Calculated properties

## SnMnTeO6 (P321, no. 150)
r2SCAN+U shifted to the HSE06 gap results
theoretical energy difference ΔE (absorption onset minus band gap): 1.06 eV
absorption threshold for vertical transitions at α = 10 μm⁻¹: 4.33 eV
589 nm absorption coefficient due to k-conserving transitions: 0.0068 per μm
photovoltaic efficiency limit of a 0.5 μm film from direct optical transitions: 5.2 %

## digallium tritelluride (I41md, no. 109)
r2SCAN+rVV10 shifted to the HSE06 gap results
theoretical energy difference ΔE (absorption onset minus band gap): 0.44 eV
absorption threshold for vertical transitions at α = 10 μm⁻¹: 2.88 eV
589 nm absorption coefficient due to k-conserving transitions: 1.2 per μm
photovoltaic efficiency limit of a 0.5 μm film from direct optical transitions: 15.6 %